Calculated properties

PBEsol run on Mn2AlO6, thin (10-10)-oriented layer, about 8 Å thick (on the ordered crystal's own axes) finished: D(E) averaged from about 0.2 eV below to about 0.2 eV above EF = 0.325 states/eV per atom, spin polarization near EF = 94.99 %, maximum local spin moment = 2.337 Bohr magnetons
r2SCAN run on Ti8C3N2 (C2/m), (110) surface plane, 10.2 Å film finished: D(E) averaged from about 0.2 eV below to about 0.2 eV above EF = 0.765 states/eV per atom
OFR2 run on Mg2Sc2Ag3 (R-3m) finished: D(E) averaged from about 0.2 eV below to about 0.2 eV above EF = 0.527 states/eV per atom
r2SCAN+SOC run on Mg2Y3In (P-3m1), (10-10) surface, 9.1 Å film finished: D(E) averaged from about 0.2 eV below to about 0.2 eV above EF = 1.107 states/eV per atom
HSE06 run on FePd5 (Cmmm), (010) surface, 5.7 Å film finished: D(E) averaged from about 0.2 eV below to about 0.2 eV above EF = 0.324 states/eV per atom, spin polarization near EF = -43.24 %, maximum local spin moment = 3.851 Bohr magnetons
r2SCAN run on ZrTiSn (P-62m), (10-10) surface, 12.9 Å film finished: D(E) averaged from about 0.2 eV below to about 0.2 eV above EF = 0.979 states/eV per atom
PBEsol run on Zr2MnRh, thin (110)-oriented layer, about 11 Å thick finished: D(E) averaged from about 0.2 eV below to about 0.2 eV above EF = 0.768 states/eV per atom, spin polarization near EF = -41.14 %, maximum local spin moment = 2.411 Bohr magnetons
LDA run on Co3Al4 (R-3m) finished: D(E) averaged from about 0.2 eV below to about 0.2 eV above EF = 0.698 states/eV per atom
HSEsol run on Ca6AgGa5 (Cmmm), (010) surface, 7.7 Å film (remark: doubtful) finished: D(E) averaged from about 0.2 eV below to about 0.2 eV above EF = 0.610 states/eV per atom
HSE06 run on Ca3Co4Ga2 (C2/m), (010) surface plane, 4.1 Å film finished: D(E) averaged from about 0.2 eV below to about 0.2 eV above EF = 0.345 states/eV per atom, spin polarization near EF = 14.97 %, maximum local spin moment = 2.008 Bohr magnetons
r2SCAN+SOC run on RhPt5Pd4 (P4/mmm), (101) surface plane, 10.9 Å film finished: D(E) averaged from about 0.2 eV below to about 0.2 eV above EF = 1.602 states/eV per atom
r2SCAN+SOC run on Sc5HfN6 (C2/m), (010) surface plane, 14.2 Å film finished: D(E) averaged from about 0.2 eV below to about 0.2 eV above EF = 0.184 states/eV per atom
PBEsol run on Sc4Ga2O, thin (100)-oriented layer, about 8 Å thick (on the ordered crystal's own axes), with Y for the outermost Sc finished: D(E) averaged from about 0.2 eV below to about 0.2 eV above EF = 0.691 states/eV per atom
rev-vdW-DF2 run on TaWMo (Fmm2), (100) surface plane, 4.8 Å film finished: D(E) averaged from about 0.2 eV below to about 0.2 eV above EF = 1.388 states/eV per atom
r2SCAN run on MgVRu2 (P4/mmm), (110) surface plane, 6.3 Å film (remark: doubtful) finished: D(E) averaged from about 0.2 eV below to about 0.2 eV above EF = 0.922 states/eV per atom
r2SCAN run on PtAgCu2 (P4/mmm) finished: D(E) averaged from about 0.2 eV below to about 0.2 eV above EF = 0.325 states/eV per atom, ⟨vF⟩ = 8.429 10⁵ m/s